First-principles data

[r²SCAN molecular dynamics] AlSb [F-43m], recoiling Al atom, bonded to 4 Sb, 144-atom cell at 0 K, kicked along [-1 1 0.2], 43° from pointing at a bonded neighbour, on a line that passes 0.6 Å from the Al atom 4.3 Å ahead, one trajectory after a recoil of 9.95 eV: excess potential energy over the defect-free crystal at t = 36.41 fs = 3.63 eV, excess potential energy over the defect-free crystal at t = 54.12 fs = 5.56 eV, excess potential energy over the defect-free crystal at t = 82.91 fs = 6.44 eV, excess potential energy over the defect-free crystal at t = 122.26 fs = 6.94 eV, excess potential energy over the defect-free crystal at t = 179.82 fs = 8.22 eV, excess potential energy over the defect-free crystal at t = 272.34 fs = 7.67 eV
[r²SCAN molecular dynamics] GaP [No. 216], primary Ga recoil, bonded to 4 P, 144-atom cell at 0 K, kicked along [0.27 -0.77 1], 48° from pointing at a bonded neighbour, on a line that passes 0.9 Å from the Ga atom 3.8 Å ahead, one trajectory after a recoil of 13.1 eV: excess potential energy over the defect-free crystal at t = 60.68 fs = 8.23 eV, excess potential energy over the defect-free crystal at t = 90.62 fs = 9.46 eV, excess potential energy over the defect-free crystal at t = 132.36 fs = 10.01 eV, excess potential energy over the defect-free crystal at t = 194.98 fs = 9.82 eV, excess potential energy over the defect-free crystal at t = 294.11 fs = 9.70 eV, excess potential energy over the defect-free crystal at t = 434.98 fs = 8.77 eV
[r²SCAN molecular dynamics] SiO2, primary O recoil, α-quartz structure, bonded to 2 Si, 180-atom cell at 0 K, kicked about 3° off [10-10], 28° from pointing at a bonded neighbour, on a line that passes 0.8 Å from the Si atom 1.4 Å ahead, one trajectory after a recoil of 35.7 eV: excess potential energy over the defect-free crystal at t = 313.4 fs = 12.81 eV
[r²SCAN molecular dynamics] GaN [No. 186], primary Ga recoil, wurtzite structure, bonded to 4 N, 192-atom cell at 0 K, kicked along [-0.7 1 -0.3 0.12], 50° from pointing at a bonded neighbour, on a line that passes 0.8 Å from the Ga atom 3.1 Å ahead, one trajectory after a recoil of 35.7 eV: excess potential energy over the defect-free crystal at t = 57.61 fs = 24.35 eV, excess potential energy over the defect-free crystal at t = 87.96 fs = 26.02 eV, excess potential energy over the defect-free crystal at t = 129.76 fs = 26.44 eV, excess potential energy over the defect-free crystal at t = 194.95 fs = 22.48 eV, excess potential energy over the defect-free crystal at t = 290.02 fs = 21.68 eV, excess potential energy over the defect-free crystal at t = 436.63 fs = 19.14 eV
[r²SCAN molecular dynamics] HfO2, primary Hf recoil, monoclinic baddeleyite structure, axes a < b < c, β = 99°, bonded to 7 O, 192-atom cell at 0 K, kicked about 3° off the line of one of its bonds, away from that neighbour, 16° from pointing at a bonded neighbour, 68° from the c axis, on a line that passes 0.6 Å from the O atom 2.1 Å ahead, one trajectory after a recoil of 61.6 eV: excess potential energy over the defect-free crystal at t = 8.2 fs = 5.74 eV, excess potential energy over the defect-free crystal at t = 12.42 fs = 11.22 eV, excess potential energy over the defect-free crystal at t = 18.38 fs = 16.66 eV, excess potential energy over the defect-free crystal at t = 27.21 fs = 25.18 eV, excess potential energy over the defect-free crystal at t = 42.11 fs = 30.31 eV, excess potential energy over the defect-free crystal at t = 61.87 fs = 31.89 eV
[RPBE on r²SCAN geometries] Si2N2O, recoiling Si atom, sinoite structure, axes c < b < a, bonded to 3 N and 1 O, 200-atom cell at 0 K, kicked about 3° off the line of one of its bonds, towards that neighbour, 3° from pointing at a bonded neighbour, 97° from the c axis, on a line that passes 0.1 Å from the O atom 1.6 Å ahead, one trajectory after a recoil of 32.6 eV (remark: not checked against measurements): excess potential energy ΔE_pot over the pristine lattice at the trajectory's highest-energy snapshot = 23.55 eV
[r²SCAN molecular dynamics] Sb2Te3, recoiling Te atom, tetradymite structure, bonded to 6 Sb, 140-atom cell at 0 K, at r2SCAN+rVV10's lattice, kicked about 3° off the line of one of its bonds, towards that neighbour, 3° from pointing at a bonded neighbour, 132° from the c axis, on a line that passes 0.2 Å from the Sb atom 3.2 Å ahead, one trajectory after a recoil of 9.09 eV: excess potential energy over the defect-free crystal at t = 79.18 fs = 3.77 eV, excess potential energy over the defect-free crystal at t = 118.41 fs = 3.35 eV, excess potential energy over the defect-free crystal at t = 176.56 fs = 4.92 eV, excess potential energy over the defect-free crystal at t = 266.56 fs = 5.49 eV, excess potential energy over the defect-free crystal at t = 394.06 fs = 4.66 eV, excess potential energy over the defect-free crystal at t = 589.06 fs = 3.72 eV
[RPBE on r²SCAN geometries] InP [F-43m], recoiling P atom, bonded to 4 In, 144-atom cell at 0 K, kicked along [-0.08 -1 -0.75], 33° from pointing at a bonded neighbour, on a line that passes 0.7 Å from the P atom 4.1 Å ahead, one trajectory after a recoil of 15.7 eV (remark: not checked against measurements): excess potential energy ΔE_pot over the pristine lattice at the trajectory's highest-energy snapshot = 11.78 eV
[r2SCAN] AlAs [F-43m], recoiling As atom, bonded to 4 Al, 144-atom cell at 0 K, kicked along [0.17 -1 0.01], 48° from pointing at a bonded neighbour, on a line that passes 1.6 Å from the Al atom 4.4 Å ahead, one trajectory after a recoil of 17.2 eV (remark: not checked against measurements): excess potential energy ΔE_pot over the pristine lattice at the trajectory's highest-energy snapshot = 13.27 eV